DFT results

compound & space group & case & theory & remark & result & experimental value \\
\hline
orthorhombic B2NP & Amm2, #38 & - & PBE+D3 & - & polycrystalline transverse sound velocity 5.493 km s⁻¹; elastic Debye temperature θD 826.7 K & - \\
tetragonal BAl2P2As & I-4m2, #119 & - & GGA-PBEsol & - & polycrystalline transverse sound velocity 4.142 km s⁻¹; elastic Debye temperature θD 523.8 K & - \\
cubic ordered Zn0.75Cd0.25Se & P-43m, #215 & - & PET-OMAD-S (machine-learned potential) & - & polycrystalline transverse sound velocity 2.132 km s⁻¹; elastic Debye temperature θD 247.2 K & - \\
GaAl3Sb2As2 & P-4m2 & - & GGA-PBEsol & - & polycrystalline transverse sound velocity 2.783 km s⁻¹; elastic Debye temperature θD 311.9 K & - \\
trigonal silicon carbide (SiC) & P3m1, #156 & (0001)-plane biaxial strain: +1.5% & GGA-PBEsol & - & polycrystalline transverse sound velocity 7.343 km s⁻¹; elastic Debye temperature θD 1080 K & SiC (P63mc): transverse speed of sound 7.64 km/s (ceramic, pressureless sintered Enhanced Hexoloy, residual porosity, density 3.156 g/cm3, ultrasonic); unstrained SiC (3C, F-43m): Debye temperature 1200 K \\
trigonal ordered Mg0.5Zn0.5O & P3m1, #156 & (0001)-plane biaxial strain: +1.5% & GGA-PBEsol & - & polycrystalline transverse sound velocity 3.119 km s⁻¹; elastic Debye temperature θD 456.7 K & - \\
cubic zinc oxide (ZnO) & F-43m, #216 & - & GGA-PBEsol & - & polycrystalline transverse sound velocity 2.633 km s⁻¹; elastic Debye temperature θD 388.0 K & ZnO (P63mc): transverse speed of sound 2.868 km/s (ceramic, conventionally sintered, extrapolated to zero porosity, ultrasonic velocity); ZnO (wurtzite, P63mc): Debye temperature 400 K (300 K) \\
cubic ordered HgTe0.75S0.25 & P-43m, #215 & - & GGA-PBEsol & doubtful & polycrystalline transverse sound velocity 1.206 km s⁻¹ & - \\
cubic ordered CdSe0.75S0.25 & P-43m, #215 & - & GGA-PBEsol & - & polycrystalline transverse sound velocity 1.691 km s⁻¹; elastic Debye temperature θD 188.4 K & - \\
cubic Mg4AgAu3 & Im-3m, #229 & - & PET-OMAD-S (machine-learned potential) & - & polycrystalline transverse sound velocity 1.813 km s⁻¹; elastic Debye temperature θD 233.9 K & - \\
cubic Na4H3F & Pm-3m, #221 & - & PET-OMAD-S (machine-learned potential) & - & polycrystalline transverse sound velocity 3.673 km s⁻¹; elastic Debye temperature θD 507.4 K & - \\
trigonal Cs3Br2Cl & P-3m1, #164 & - & PET-OMAD-S (machine-learned potential) & - & polycrystalline transverse sound velocity 1.422 km s⁻¹; elastic Debye temperature θD 141.8 K & - \\
wurtzite beryllium oxide & P6_3mc, #186 & (0001)-plane biaxial strain: -1.5% & GGA-PBEsol & - & polycrystalline transverse sound velocity 7.169 km s⁻¹; elastic Debye temperature θD 1253 K & unstrained BeO (P63mc): transverse speed of sound 7059 m/s, or 7.059 km/s (ceramic, 99.5% pure, density 2.86 g/cm3, goniometric acoustic velocity), Debye temperature 1173 K (approximate) \\
cubic La4PTe3 & Pm-3m, #221 & - & GGA-PBEsol & - & polycrystalline transverse sound velocity 2.215 km s⁻¹; elastic Debye temperature θD 233.8 K & - \\
trigonal Al3AsSb2 & P3m1, #156 & - & GGA-PBEsol & - & polycrystalline transverse sound velocity 2.766 km s⁻¹; elastic Debye temperature θD 305.1 K & - \\
orthorhombic Al3P2N & Imm2, #44 & - & GGA-PBEsol & - & polycrystalline transverse sound velocity 4.651 km s⁻¹; elastic Debye temperature θD 606.5 K & - \\
cubic SnPb3Te4 & Pm-3m, #221 & - & GGA-PBEsol & - & polycrystalline transverse sound velocity 1.882 km s⁻¹; elastic Debye temperature θD 194.2 K & - \\
cubic ordered Na1.75Li0.25S & P-43m, #215 & - & PET-OMAD-S (machine-learned potential) & - & polycrystalline transverse sound velocity 2.909 km s⁻¹; elastic Debye temperature θD 344.2 K & - \\
orthorhombic NbTiMo2 & Cmmm, #65 & - & GGA-PBEsol & - & polycrystalline transverse sound velocity 2.794 km s⁻¹; elastic Debye temperature θD 372.6 K & - \\
tetragonal NbVFe2Sb2 & P-4m2, #115 & - & GGA-PBEsol & - & polycrystalline transverse sound velocity 2.883 km s⁻¹; elastic Debye temperature θD 379.0 K & - \\
cubic ordered Sc0.75Al0.25N & Pm-3m, #221 & - & GGA-PBEsol & - & polycrystalline transverse sound velocity 6.302 km s⁻¹; elastic Debye temperature θD 943.1 K & - \\
rhombohedral TiSiC2 & R3m, #160 & (0001)-plane biaxial strain: +1.5% & GGA-PBEsol & - & polycrystalline transverse sound velocity 4.499 km s⁻¹; elastic Debye temperature θD 658.2 K & - \\
cubic ordered Cd0.25Hg0.75S & P-43m, #215 & - & PET-OMAD-S (machine-learned potential) & - & polycrystalline transverse sound velocity 1.472 km s⁻¹; elastic Debye temperature θD 168.9 K & - \\
Fe3Ag & Pm-3m & - & MACE-MPA-0 (machine-learned potential) & - & polycrystalline transverse sound velocity 2.429 km s⁻¹; elastic Debye temperature θD 341.8 K & - \\
RePt & Pmma & - & GGA-PBE & - & polycrystalline transverse sound velocity 2.513 km s⁻¹; elastic Debye temperature θD 339.1 K & - \\
GaAlP2 & P3m1 & -2% uniaxial strain along [0001] & GGA-PBEsol & - & polycrystalline transverse sound velocity 3.795 km s⁻¹; elastic Debye temperature θD 463.2 K & - \\
wurtzite boron phosphide & - & - & PET-OMAD-S (machine-learned potential) & - & polycrystalline transverse sound velocity 6.769 km s⁻¹; elastic Debye temperature θD 981.0 K & BP (F-43m): Debye temperature 985 K \\
dolomite-type MgCdC2O6 & R-3 & - & GGA-PBEsol & - & polycrystalline transverse sound velocity 3.453 km s⁻¹; elastic Debye temperature θD 528.0 K & - \\
SrCa & P4/mmm & - & GGA-PBEsol & - & polycrystalline transverse sound velocity 1.721 km s⁻¹; elastic Debye temperature θD 159.6 K & - \\
MgGeN2 & R-3m & +1.5% biaxial strain in the (0001) plane & GGA-PBEsol & - & polycrystalline transverse sound velocity 5.063 km s⁻¹; elastic Debye temperature θD 779.0 K & - \\
trigonal YAlN2 & P3m1, #156 & (0001)-plane biaxial strain: +1.5% & GGA-PBEsol & - & polycrystalline transverse sound velocity 3.213 km s⁻¹; elastic Debye temperature θD 443.5 K & - \\
NiCuAl & Imm2 & - & GGA-PBEsol & - & polycrystalline transverse sound velocity 2.717 km s⁻¹; elastic Debye temperature θD 400.7 K & - \\